Simulation summary

With HSE, we obtain for Ta2RhCu5 in Amm2 (remark: doubtful: it includes the strain energy of another functional's geometry) a ΔE_f of 0.05 eV per atom.

With SevenNet-0 (machine-learned potential), we obtain for Ba2GaNbO6 in Fm-3m a ΔE_f of -2.64 eV per atom.

With r²SCAN, we obtain for ZrIn3 in I4/mmm a ΔE_f of -0.33 eV per atom.

With r²SCAN, we obtain for AgCd5 in P4/mmm a ΔE_f of 0.01 eV per atom.

With r²SCAN+SOC, we obtain for Pt5Sn in Cmmm (remark: doubtful: it includes the strain energy of another functional's geometry) a ΔE_f of -0.20 eV per atom.

With r²SCAN, we obtain for ZrTiCo4 in F-43m a ΔE_f of -0.14 eV per atom.

Calculations on MnTe in Fm-3m with TM (remark: not the ground state) yield a ΔE_f of -0.08 eV per atom. Measurements on MnTe (NiAs type, P63/mmc) find a formation enthalpy of -111.3 kJ/mol.

With r²SCAN-L, we obtain for WRh2Ni in Amm2 (remark: doubtful: it includes the strain energy of another functional's geometry) a ΔE_f of -0.16 eV per atom.

With LAK, we obtain for TaPd5 in C2/m (remark: doubtful: it includes the strain energy of another functional's geometry) a ΔE_f of -0.27 eV per atom.

With GGA-PBEsol, we obtain for TiMnV4Mo2 in Pmmn (2 + 2 superlattice) a ΔE_f of -0.08 eV per atom.

Calculations on VPdAu in Pmmn (2 + 2 superlattice) with vdW-DF-cx (remark: doubtful: it includes the strain energy of another functional's geometry) yield a ΔE_f of -0.15 eV per atom.

Calculations on MgZnSe2 in P-42_1m (2 + 2 superlattice) with MACE-MPA-0+D3(BJ) (machine-learned potential) yield a ΔE_f of -0.91 eV per atom.